Relaxed structures from a DFT study of interstitial H near the interface of SiO2 on Si0.5Ge0.5(001) strained to Si

They can include metastable forms and reference structures, such as a clean host or a free molecule. Learned potentials proposed many of the starting structures, and made any amorphous part.

A periodic cell (Ge44H7O69Si89, charge -1), relaxed in r2SCAN:
209
Lattice="10.8886 0 0 0 10.8886 0 0.5626 0.159 30.5215" pbc="T T T"
O 2.809 8.224 0.079
O 8.355 2.7 0.215
Si 4.376 4.173 0.625
Si 1.659 7.135 0.554
Si 3.896 9.361 0.594
Si 1.301 1.272 0.699
Si 7.263 1.577 0.742
Si 7.473 7.378 0.744
Si 9.111 9.131 0.736
Si 9.417 3.815 0.82
Si 2.769 5.445 1.825
Ge 5.574 8.26 1.897
Si 2.792 0.024 1.992
Ge 5.706 2.831 2.038
Si 8.284 5.522 1.982
Ge 0.11 8.264 1.952
Si 8.251 10.854 2.095
Ge 0.076 2.667 2.15
Ge 4.196 1.429 3.345
Si 1.506 4.141 3.34
Ge 4.179 6.796 3.286
Ge 9.679 6.824 3.415
Si 1.467 9.587 3.415
Si 6.826 9.584 3.434
Ge 9.592 1.3 3.54
Si 7.001 4.19 3.47
Si 2.869 2.851 4.723
Si 2.851 8.206 4.724
Si 8.235 8.225 4.738
Ge 0.151 5.424 4.831
Ge 5.533 5.465 4.825
Ge 5.505 0.03 4.852
Si 8.301 2.793 4.851
Ge 0.122 10.848 4.916
Ge 6.938 1.413 6.237
Ge 1.534 1.486 6.15
Si 4.169 4.116 6.23
Ge 1.556 6.84 6.199
Ge 6.946 6.86 6.225
Si 4.128 9.531 6.204
Si 9.533 9.514 6.2
Si 9.649 4.099 6.251
Si 2.815 0.071 7.518
Ge 10.937 8.186 7.529
Ge 5.561 2.793 7.649
Si 2.843 5.447 7.649
Si 8.287 5.438 7.617
Ge 5.537 8.242 7.648
Si 8.264 10.88 7.631
Ge 0.146 2.775 7.659
Si 1.276 9.771 8.713
Ge 4.169 1.354 9.008
Ge 9.623 1.359 9.048
Ge 9.664 6.781 9.027
Si 1.547 4.088 9.064
Si 7 4.084 9.056
Ge 4.243 6.759 9.083
Si 6.949 9.549 9.054
H 2.178 8.837 9.633
Si 2.895 2.74 10.449
Si 8.308 8.165 10.395
Ge 5.545 10.872 10.45
Si 8.314 2.745 10.474
Ge 5.638 5.381 10.486
Ge 11.057 5.399 10.479
Ge 11.011 10.862 10.453
Ge 3.047 7.941 10.822
Ge 1.597 1.319 11.85
Si 9.642 9.445 11.809
Ge 6.938 1.367 11.88
Si 4.238 4.045 11.88
Si 9.694 4.045 11.89
Ge 7.039 6.794 11.879
Si 1.518 6.63 11.988
Si 4.274 9.565 11.973
Ge 10.993 8.068 13.214
Si 8.262 10.766 13.18
Ge 11.106 2.697 13.266
Si 2.91 5.331 13.308
Si 8.374 5.391 13.3
Ge 5.678 8.226 13.27
Ge 5.589 2.763 13.386
Si 2.888 10.868 13.357
Ge 9.64 1.22 14.507
Ge 4.289 6.818 14.627
Si 1.482 9.405 14.566
Si 1.629 3.989 14.721
Si 7.009 9.509 14.736
Si 7.052 4.12 14.758
Ge 9.68 6.744 14.787
Ge 4.207 1.371 14.852
Si 10.957 10.687 15.871
Si 8.415 2.627 15.976
Si 2.831 8.136 15.982
Ge 11.167 5.343 16.118
Ge 5.835 5.679 16.13
Si 8.337 8.199 16.14
Ge 5.669 10.862 16.194
Si 3.055 2.935 16.281
O 1.117 0.839 16.588
Si 10.122 3.563 17.271
Si 7.361 1.137 17.439
Si 4.262 4.57 17.384
Si 1.864 6.55 17.418
Si 4.014 9.579 17.357
Si 9.489 9.727 17.416
Si 0.843 1.948 17.738
O 2.347 2.573 17.78
Ge 6.969 7.148 17.789
O 3.1 5.603 17.947
O 8.451 10.901 17.956
H 3.112 10.531 18.066
H 9.684 3.943 18.628
O 6.859 1.989 18.746
O 5.059 3.959 18.672
O 1.15 7.182 18.746
O 10.058 8.968 18.764
Si 5.365 8.531 18.889
O 0.357 1.135 19.056
Si 6.371 3.382 19.406
O 7.595 4.455 19.463
O 9.631 6.401 19.494
Si 10.683 7.649 19.479
Si 8.046 6.017 19.666
O 5.963 9.821 19.746
O 4.758 7.514 20.041
Si 10.958 1.195 20.637
O 5.902 3.075 20.91
O 9.366 1.143 20.996
O 11.087 8.097 20.986
O 0.706 2.572 21.166
Si 5.666 10.382 21.238
O 4.678 0.768 21.311
O 7.771 6.336 21.255
O 0.738 10.749 21.286
O 3.296 2.96 21.508
Si 4.569 7.653 21.644
Si 4.751 2.327 21.749
O 1.611 4.947 21.893
Si 10.967 9.41 21.921
O 7.068 10.861 21.862
O 3.042 7.264 22.008
Si 8.623 0.23 22.122
Si 1.815 3.327 22.055
O 4.952 9.176 22.067
O 9.385 9.691 22.17
O 5.52 6.641 22.462
Si 7.025 6.108 22.678
Si 2.337 6.056 22.82
O 7.016 4.55 23.143
O 5.228 2.523 23.289
O 0.81 9.144 23.33
O 8.762 0.973 23.544
O 1.559 2.808 23.562
O 3.486 5.235 23.612
O 1.339 6.655 23.935
O 7.681 6.981 23.878
Si 6.227 3.504 24.108
H 2.006 3.229 24.304
Si 0.665 8.019 24.477
O 10.012 7.708 24.75
Si 8.116 1.215 24.996
O 7.234 2.572 24.958
Si 3.938 5.127 25.15
O 5.361 4.376 25.165
Si 8.567 7.216 25.209
O 7.211 10.81 25.408
O 2.764 4.22 25.814
O 4.054 6.59 25.812
O 1.34 8.54 25.831
O 9.349 1.439 26.017
O 8.685 5.805 26.012
O 7.967 8.376 26.178
O 5.448 8.849 26.179
H 2.778 10.573 26.292
Si 6.891 9.57 26.412
O 0.774 2.707 26.654
Si 4.561 7.684 26.898
Si 2.133 9.421 26.931
Si 10.174 2.246 27.141
Si 2.047 3.586 27.117
O 9.366 3.617 27.477
Si 8.97 5.194 27.486
O 3.275 8.424 27.547
O 3.133 2.639 27.841
O 5.286 4.199 27.906
O 6.913 10.197 27.91
O 5.444 6.871 27.994
O 1.637 4.803 28.084
O 10.195 6.055 28.14
O 1.1 9.963 28.052
O 5.406 1.496 28.213
O 7.616 5.358 28.346
O 10.37 1.202 28.368
Si 4.587 2.857 28.512
Si 6.03 5.48 28.593
Si 6.158 0.27 28.977
Si 0.579 5.572 29.034
Si 11.028 10.777 29.074
O 1.382 6.781 29.742
O 9.907 9.767 29.673
H 7.748 7.305 29.83
O 5.073 10.268 29.784
O 7.243 0.952 29.95
O 4.447 3.151 30.097
O 10.886 4.519 30.097
H 2.428 2.328 30.212
O 5.74 5.423 30.19
O 0.964 0.347 30.377

A periodic cell (Ge44H7O69Si89, charge +1), relaxed in HSE06:
209
Lattice="10.8886 0 0 0 10.8886 0 0.5626 0.159 30.5215" pbc="T T T"
O 2.856 8.165 0.136
O 8.368 2.677 0.259
Si 4.397 4.158 0.616
Si 1.69 7.087 0.575
Si 3.928 9.322 0.616
Si 1.316 1.227 0.694
Si 9.139 9.11 0.737
Si 7.277 1.547 0.752
Si 9.438 3.787 0.836
Si 7.506 7.349 0.762
Si 2.804 5.409 1.855
Ge 5.613 8.227 1.922
Ge 5.713 2.802 2.038
Si 8.306 5.495 2
Ge 0.134 8.232 1.954
Si 2.801 10.869 1.999
Si 8.273 10.825 2.103
Ge 0.108 2.635 2.158
Ge 4.21 1.389 3.344
Ge 4.207 6.767 3.297
Si 1.533 4.097 3.367
Ge 9.71 6.793 3.42
Si 1.483 9.551 3.423
Ge 9.615 1.272 3.541
Si 7.013 4.16 3.468
Si 6.862 9.557 3.453
Si 2.874 8.177 4.725
Si 2.889 2.789 4.754
Si 8.319 2.769 4.844
Ge 0.172 5.394 4.838
Ge 5.552 5.438 4.827
Si 8.275 8.191 4.753
Ge 0.136 10.814 4.912
Ge 5.529 10.901 4.854
Ge 1.532 1.428 6.178
Ge 6.957 1.399 6.234
Si 4.186 4.088 6.226
Si 9.66 4.074 6.247
Ge 1.576 6.817 6.199
Ge 6.972 6.829 6.217
Si 4.15 9.508 6.198
Si 9.556 9.499 6.216
Ge 5.583 2.778 7.644
Si 2.856 5.411 7.638
Si 8.305 5.41 7.614
Ge 10.955 8.146 7.551
Ge 5.579 8.23 7.628
Si 2.861 10.92 7.553
Si 8.28 10.87 7.633
Ge 0.153 2.754 7.662
Si 1.299 9.725 8.805
Ge 4.184 1.367 9.014
Si 7.017 4.066 9.048
Ge 4.295 6.716 9.028
Ge 9.65 6.765 9.041
Ge 9.633 1.349 9.06
Si 1.551 4.077 9.061
Si 6.958 9.547 9.05
H 2.21 8.675 9.505
Si 2.894 2.746 10.447
Si 8.298 8.165 10.393
Ge 5.572 10.904 10.433
Si 8.321 2.745 10.476
Ge 5.663 5.362 10.49
Ge 11.051 5.388 10.464
Ge 11.009 10.862 10.51
Ge 3.087 7.941 10.75
Si 9.601 9.453 11.821
Ge 1.587 1.359 11.865
Ge 6.925 1.402 11.888
Si 4.227 4.061 11.874
Si 9.671 4.063 11.888
Ge 7.026 6.807 11.879
Si 4.25 9.643 11.94
Si 1.474 6.681 11.951
Ge 10.968 8.1 13.227
Ge 5.622 8.23 13.24
Si 8.231 10.787 13.176
Ge 11.074 2.718 13.268
Si 2.91 5.382 13.281
Si 8.355 5.408 13.298
Ge 5.566 2.789 13.388
Si 2.868 10.901 13.365
Ge 9.61 1.238 14.503
Ge 4.267 6.84 14.638
Si 1.47 9.432 14.572
Si 1.596 4.044 14.677
Si 6.945 9.535 14.699
Si 7.027 4.146 14.751
Ge 9.646 6.767 14.782
Ge 4.188 1.397 14.855
Si 10.939 10.715 15.867
Si 8.382 2.651 15.961
Si 2.811 8.16 15.983
Ge 11.141 5.372 16.098
Ge 5.826 5.708 16.131
Si 8.274 8.223 16.104
Si 3.025 2.982 16.248
Ge 5.631 10.874 16.193
O 1.081 0.88 16.574
Si 10.086 3.595 17.243
Si 7.33 1.163 17.425
Si 4.24 4.594 17.37
Si 1.838 6.569 17.407
Si 3.988 9.593 17.372
Si 9.449 9.745 17.378
Si 0.806 1.987 17.728
O 2.299 2.634 17.723
Ge 6.95 7.175 17.797
O 3.079 5.63 17.91
O 8.426 10.925 17.902
H 3.068 10.555 18.035
O 5.04 3.969 18.635
H 9.641 4.001 18.586
O 6.827 2.015 18.715
O 1.114 7.198 18.713
O 10.014 8.949 18.688
Si 5.343 8.554 18.913
O 11.211 1.196 19.046
Si 6.342 3.4 19.395
O 7.565 4.472 19.425
O 9.608 6.414 19.476
Si 10.651 7.665 19.456
Si 8.033 6.017 19.675
O 5.937 9.853 19.735
O 4.767 7.529 20.054
Si 10.943 1.241 20.639
O 5.866 3.098 20.887
O 11.066 8.149 20.935
O 9.357 1.189 21.008
O 0.7 2.614 21.149
Si 5.655 10.412 21.238
O 4.664 0.791 21.296
O 7.761 6.319 21.252
O 0.725 10.784 21.252
O 3.279 2.978 21.514
Si 4.73 2.344 21.747
Si 4.58 7.674 21.664
O 7.063 10.892 21.833
O 1.61 4.973 21.907
Si 10.954 9.448 21.893
O 3.058 7.273 22.011
Si 8.613 0.258 22.119
Si 1.801 3.355 22.061
O 4.951 9.203 22.061
O 9.375 9.721 22.132
O 5.548 6.685 22.483
Si 7.038 6.113 22.695
Si 2.341 6.079 22.832
O 6.997 4.557 23.152
O 5.226 2.528 23.275
O 0.799 9.168 23.291
O 8.746 0.961 23.556
O 1.53 2.82 23.555
O 3.483 5.256 23.626
O 1.346 6.699 23.933
O 7.74 6.965 23.875
Si 6.216 3.502 24.111
H 1.965 3.229 24.307
Si 0.68 8.068 24.462
O 10.038 7.758 24.78
Si 8.103 1.213 25.006
O 7.22 2.565 24.953
O 5.343 4.355 25.172
Si 3.929 5.12 25.16
Si 8.602 7.227 25.217
O 7.202 10.811 25.433
O 2.752 4.213 25.816
O 4.059 6.571 25.839
O 1.385 8.623 25.785
O 9.334 1.447 26.023
O 8.741 5.825 26.029
O 7.964 8.373 26.175
O 5.45 8.832 26.206
Si 6.89 9.56 26.419
H 2.832 10.617 26.366
O 0.78 2.68 26.666
Si 4.559 7.669 26.915
Si 2.16 9.445 26.935
Si 10.174 2.237 27.141
Si 2.051 3.565 27.115
O 9.387 3.618 27.492
Si 8.992 5.194 27.495
O 3.27 8.413 27.554
O 3.147 2.632 27.842
O 5.318 4.171 27.926
O 6.912 10.178 27.925
O 5.429 6.851 28.021
O 1.636 4.767 28.099
O 1.105 9.951 28.059
O 10.205 6.039 28.194
O 5.403 1.474 28.263
O 7.628 5.367 28.34
O 10.365 1.185 28.368
Si 4.593 2.845 28.519
Si 6.045 5.467 28.593
Si 6.169 0.245 28.993
Si 0.597 5.538 29.053
Si 11.029 10.764 29.064
O 9.919 9.749 29.687
O 1.42 6.724 29.781
O 5.104 10.239 29.828
H 7.78 7.26 29.856
O 7.255 0.919 29.976
O 4.43 3.155 30.104
O 10.915 4.495 30.136
H 2.482 2.27 30.225
O 5.771 5.4 30.2
O 0.951 0.329 30.385

A periodic cell (Ge44H7O69Si89, charge +1), relaxed in HSE06:
209
Lattice="10.8886 0 0 0 10.8886 0 0.5626 0.159 30.5215" pbc="T T T"
O 2.857 8.165 0.139
O 8.368 2.677 0.261
Si 4.396 4.157 0.616
Si 1.69 7.087 0.575
Si 3.929 9.323 0.618
Si 1.315 1.228 0.695
Si 9.139 9.11 0.737
Si 7.277 1.547 0.752
Si 9.439 3.788 0.838
Si 7.506 7.349 0.762
Si 2.803 5.408 1.856
Ge 5.614 8.227 1.924
Ge 5.713 2.802 2.038
Si 8.306 5.496 2.001
Ge 0.133 8.231 1.953
Si 2.801 10.871 2
Si 8.273 10.825 2.103
Ge 0.108 2.635 2.159
Ge 4.209 1.391 3.345
Ge 4.205 6.767 3.296
Si 1.533 4.096 3.37
Ge 9.71 6.795 3.42
Si 1.483 9.55 3.421
Ge 9.614 1.272 3.541
Si 7.012 4.16 3.468
Si 6.864 9.558 3.457
Si 2.874 8.178 4.725
Si 2.89 2.79 4.76
Si 8.319 2.769 4.843
Ge 0.171 5.396 4.838
Ge 5.549 5.437 4.825
Si 8.277 8.192 4.758
Ge 0.136 10.811 4.909
Ge 5.529 10.903 4.855
Ge 1.531 1.421 6.177
Ge 6.957 1.4 6.234
Si 4.186 4.093 6.231
Si 9.659 4.074 6.245
Ge 1.579 6.816 6.198
Ge 6.968 6.828 6.214
Si 4.152 9.506 6.198
Si 9.562 9.5 6.222
Ge 5.583 2.779 7.645
Si 2.859 5.42 7.646
Si 8.299 5.41 7.609
Ge 10.961 8.141 7.559
Ge 5.578 8.227 7.628
Si 2.868 10.919 7.556
Si 8.279 10.871 7.633
Ge 0.153 2.752 7.655
Si 1.285 9.745 8.803
Ge 4.185 1.369 9.018
Si 7.006 4.076 9.05
Ge 4.271 6.749 9.047
Ge 9.64 6.763 9.037
Si 6.956 9.549 9.049
Ge 9.625 1.359 9.056
Si 1.55 4.074 9.053
H 2.182 8.706 9.593
Si 2.893 2.75 10.447
Ge 11.032 5.37 10.445
Si 8.295 8.166 10.393
Ge 5.567 10.898 10.436
Si 8.31 2.75 10.476
Ge 5.649 5.377 10.489
Ge 10.999 10.874 10.514
Si 3.079 7.986 10.695
Si 9.593 9.459 11.821
Ge 1.587 1.362 11.865
Ge 6.922 1.399 11.885
Si 4.234 4.056 11.877
Si 9.667 4.06 11.889
Ge 1.508 6.708 11.922
Ge 7.024 6.806 11.879
Si 4.225 9.614 11.912
Ge 10.957 8.122 13.238
Ge 5.612 8.226 13.23
Si 8.226 10.79 13.176
Ge 11.074 2.719 13.269
Si 2.932 5.369 13.296
Si 8.354 5.408 13.297
Ge 5.571 2.785 13.389
Si 2.868 10.891 13.353
Ge 9.609 1.237 14.503
Ge 4.275 6.837 14.645
Si 1.47 9.44 14.578
Si 1.596 4.044 14.678
Si 6.934 9.533 14.691
Ge 4.185 1.391 14.847
Si 7.029 4.146 14.752
Ge 9.644 6.769 14.78
Si 10.938 10.719 15.871
Si 8.384 2.651 15.962
Si 2.812 8.158 15.981
Ge 11.14 5.375 16.095
Ge 5.831 5.706 16.137
Si 8.267 8.224 16.099
Si 3.023 2.978 16.245
Ge 5.629 10.873 16.19
O 1.077 0.887 16.577
Si 10.086 3.6 17.244
Si 7.328 1.163 17.424
Si 4.24 4.59 17.369
Si 1.837 6.569 17.404
Si 3.987 9.592 17.371
Si 9.445 9.745 17.374
Si 0.806 1.993 17.732
O 2.302 2.635 17.725
Ge 6.951 7.176 17.8
O 3.077 5.626 17.905
O 8.422 10.924 17.902
H 3.065 10.554 18.033
O 5.035 3.966 18.637
H 9.636 4.008 18.584
O 6.826 2.015 18.714
O 1.114 7.197 18.712
O 10.009 8.944 18.682
Si 5.341 8.554 18.914
O 11.21 1.201 19.049
Si 6.339 3.399 19.396
O 7.561 4.473 19.426
O 9.609 6.411 19.478
Si 10.65 7.664 19.453
Si 8.033 6.017 19.677
O 5.934 9.853 19.736
O 4.764 7.528 20.054
Si 10.94 1.242 20.641
O 5.865 3.095 20.888
O 11.065 8.151 20.931
O 9.354 1.189 21.009
O 0.697 2.615 21.154
Si 5.653 10.41 21.24
O 4.662 0.789 21.301
O 7.763 6.319 21.254
O 0.723 10.785 21.253
O 3.277 2.977 21.516
Si 4.728 2.343 21.749
Si 4.579 7.672 21.665
O 7.061 10.89 21.835
O 1.608 4.972 21.91
Si 10.954 9.448 21.892
O 3.057 7.271 22.012
Si 8.612 0.256 22.12
Si 1.8 3.354 22.065
O 4.95 9.201 22.063
O 9.374 9.72 22.134
O 5.547 6.682 22.481
Si 7.037 6.112 22.696
Si 2.341 6.078 22.835
O 6.998 4.556 23.152
O 5.225 2.529 23.276
O 0.799 9.166 23.288
O 8.744 0.961 23.556
O 1.53 2.819 23.559
O 3.483 5.255 23.627
O 1.346 6.698 23.936
O 7.737 6.965 23.877
Si 6.216 3.502 24.112
H 1.968 3.228 24.31
Si 0.679 8.068 24.462
O 10.037 7.758 24.778
Si 8.103 1.212 25.006
O 7.22 2.565 24.955
O 5.344 4.356 25.173
Si 3.93 5.12 25.161
Si 8.602 7.227 25.217
O 7.202 10.811 25.435
O 2.754 4.212 25.818
O 4.059 6.571 25.839
O 1.382 8.624 25.785
O 9.335 1.447 26.023
O 8.742 5.825 26.029
O 7.965 8.373 26.176
O 5.45 8.832 26.206
Si 6.89 9.56 26.42
H 2.831 10.617 26.365
O 0.781 2.68 26.666
Si 4.558 7.669 26.915
Si 2.159 9.445 26.934
Si 10.175 2.238 27.141
Si 2.051 3.564 27.116
O 9.387 3.618 27.492
Si 8.992 5.194 27.496
O 3.269 8.414 27.553
O 3.146 2.631 27.844
O 5.317 4.17 27.926
O 6.913 10.178 27.927
O 5.428 6.851 28.022
O 1.636 4.766 28.1
O 1.105 9.952 28.06
O 10.205 6.039 28.195
O 5.404 1.474 28.263
O 7.628 5.367 28.34
O 10.365 1.186 28.368
Si 4.593 2.844 28.52
Si 6.044 5.467 28.593
Si 6.17 0.245 28.994
Si 0.597 5.538 29.054
Si 11.029 10.764 29.064
O 9.919 9.749 29.687
O 1.421 6.725 29.78
O 5.105 10.239 29.829
H 7.778 7.26 29.857
O 7.255 0.92 29.976
O 4.431 3.154 30.105
O 10.916 4.497 30.139
H 2.481 2.273 30.227
O 5.77 5.4 30.2
O 0.951 0.33 30.386

A periodic cell (Ge44H7O69Si89, net moment 1 μB), relaxed in HSE06:
209
Lattice="10.8886 0 0 0 10.8886 0 0.5626 0.159 30.5215" pbc="T T T"
O 2.836 8.189 0.12
O 8.36 2.688 0.249
Si 4.391 4.168 0.621
Si 1.68 7.105 0.572
Si 3.915 9.335 0.615
Si 1.311 1.239 0.701
Si 9.131 9.12 0.743
Si 7.27 1.559 0.753
Si 9.428 3.797 0.837
Si 7.497 7.36 0.765
Si 2.796 5.428 1.847
Ge 5.598 8.237 1.917
Ge 5.707 2.813 2.042
Si 8.298 5.505 2.002
Ge 0.125 8.242 1.96
Si 2.794 10.881 2.004
Si 8.263 10.837 2.103
Ge 0.097 2.645 2.158
Ge 4.2 1.405 3.347
Ge 4.197 6.778 3.302
Si 1.522 4.122 3.354
Ge 9.696 6.806 3.425
Si 1.475 9.562 3.429
Si 6.843 9.57 3.447
Ge 9.606 1.281 3.544
Si 7.006 4.171 3.474
Si 2.879 2.823 4.738
Si 2.865 8.187 4.733
Si 8.254 8.208 4.748
Ge 0.165 5.409 4.839
Ge 5.546 5.449 4.835
Si 8.312 2.778 4.85
Ge 0.129 10.827 4.92
Ge 5.516 10.912 4.857
Ge 6.949 1.404 6.239
Ge 1.532 1.462 6.157
Si 4.177 4.098 6.232
Si 9.654 4.086 6.25
Ge 1.566 6.826 6.207
Ge 6.961 6.846 6.227
Si 4.137 9.524 6.205
Si 9.543 9.501 6.21
Si 2.83 0.06 7.529
Ge 10.947 8.169 7.545
Si 2.853 5.425 7.647
Si 8.301 5.423 7.62
Ge 5.554 8.234 7.641
Si 8.274 10.873 7.635
Ge 0.148 2.762 7.661
Ge 5.575 2.783 7.652
Si 1.279 9.764 8.753
Ge 4.174 1.356 9.009
Ge 9.662 6.773 9.037
Ge 9.619 1.361 9.056
Si 1.549 4.081 9.063
Si 7.011 4.075 9.054
Ge 4.267 6.736 9.058
Si 6.952 9.547 9.053
H 2.193 8.827 9.622
Si 2.895 2.741 10.446
Si 8.302 8.164 10.392
Ge 5.553 10.884 10.443
Si 8.312 2.751 10.474
Ge 5.65 5.373 10.482
Ge 11.058 5.396 10.474
Ge 11.001 10.87 10.468
Ge 3.091 7.912 10.801
Ge 1.589 1.334 11.85
Si 9.622 9.452 11.806
Ge 6.928 1.385 11.881
Si 4.231 4.056 11.872
Si 9.682 4.056 11.885
Ge 7.029 6.8 11.877
Si 1.506 6.65 11.974
Si 4.268 9.591 11.96
Ge 10.984 8.086 13.212
Si 8.247 10.774 13.171
Ge 11.093 2.708 13.26
Si 2.909 5.35 13.299
Si 8.365 5.4 13.293
Ge 5.657 8.23 13.261
Ge 5.574 2.777 13.381
Si 2.882 10.881 13.352
Ge 9.626 1.23 14.493
Ge 4.277 6.829 14.627
Si 1.478 9.421 14.565
Si 1.616 4.009 14.698
Si 7.038 4.134 14.745
Si 6.984 9.52 14.716
Ge 4.196 1.381 14.847
Ge 9.664 6.758 14.774
Si 10.947 10.704 15.86
Si 8.398 2.64 15.955
Si 2.822 8.148 15.978
Ge 11.156 5.359 16.092
Ge 5.828 5.691 16.124
Si 8.306 8.206 16.12
Ge 5.652 10.866 16.185
Si 3.035 2.951 16.264
O 1.09 0.858 16.587
Si 10.101 3.586 17.241
Si 7.346 1.153 17.42
Si 4.247 4.578 17.369
Si 1.85 6.557 17.403
Si 4.003 9.586 17.359
Si 9.467 9.736 17.384
Si 0.817 1.973 17.73
O 2.318 2.6 17.75
Ge 6.955 7.159 17.789
O 3.087 5.615 17.916
O 8.439 10.914 17.911
H 3.093 10.545 18.04
O 5.05 3.965 18.644
H 9.652 3.984 18.586
O 6.846 2.008 18.715
O 1.126 7.184 18.718
O 10.04 8.958 18.709
Si 5.351 8.543 18.9
O 11.213 1.188 19.053
Si 6.355 3.391 19.391
O 7.577 4.464 19.441
O 9.615 6.414 19.483
Si 10.665 7.659 19.456
Si 8.037 6.016 19.669
O 5.947 9.835 19.739
O 4.761 7.524 20.048
Si 10.943 1.229 20.64
O 5.878 3.082 20.886
O 11.078 8.133 20.945
O 9.357 1.177 21.012
O 0.699 2.599 21.167
Si 5.658 10.396 21.235
O 4.669 0.777 21.299
O 7.766 6.322 21.252
O 0.726 10.774 21.259
O 3.285 2.967 21.51
Si 4.738 2.333 21.74
Si 4.576 7.665 21.653
O 7.063 10.875 21.842
O 1.612 4.959 21.908
Si 10.958 9.436 21.893
O 3.054 7.266 22.008
Si 8.615 0.243 22.119
Si 1.809 3.342 22.063
O 4.949 9.192 22.063
O 9.379 9.707 22.136
O 5.54 6.672 22.472
Si 7.034 6.111 22.686
Si 2.339 6.072 22.828
O 6.999 4.555 23.148
O 5.228 2.524 23.271
O 0.8 9.163 23.296
O 8.748 0.951 23.555
O 1.552 2.812 23.563
O 3.481 5.253 23.626
O 1.339 6.688 23.928
O 7.721 6.967 23.875
Si 6.216 3.5 24.104
H 1.975 3.238 24.313
Si 0.672 8.057 24.46
O 10.027 7.749 24.767
O 7.223 2.565 24.946
Si 8.105 1.212 25.002
O 5.342 4.352 25.167
Si 3.93 5.12 25.158
Si 8.591 7.227 25.212
O 7.201 10.814 25.434
O 2.751 4.22 25.819
O 4.064 6.574 25.832
O 1.369 8.601 25.791
O 9.337 1.451 26.017
O 8.729 5.824 26.024
O 7.962 8.377 26.172
O 5.447 8.837 26.203
H 2.814 10.603 26.344
Si 6.888 9.565 26.422
O 0.777 2.69 26.665
Si 4.558 7.672 26.912
Si 2.147 9.437 26.931
Si 10.172 2.242 27.141
Si 2.048 3.574 27.12
O 9.38 3.621 27.484
Si 8.987 5.197 27.492
O 3.266 8.413 27.546
O 3.144 2.639 27.842
O 5.312 4.18 27.92
O 6.907 10.185 27.925
O 5.43 6.857 28.016
O 1.632 4.777 28.1
O 1.096 9.952 28.051
O 10.203 6.044 28.178
O 5.401 1.483 28.253
O 7.624 5.37 28.336
O 10.363 1.187 28.362
Si 4.591 2.852 28.52
Si 6.041 5.472 28.595
Si 6.163 0.255 28.994
Si 0.589 5.549 29.053
Si 11.027 10.768 29.066
O 9.917 9.757 29.687
O 1.409 6.74 29.773
O 5.093 10.251 29.821
H 7.776 7.274 29.856
O 7.249 0.933 29.97
O 4.431 3.164 30.102
O 10.899 4.506 30.128
H 2.478 2.285 30.234
O 5.766 5.407 30.196
O 0.96 0.341 30.372
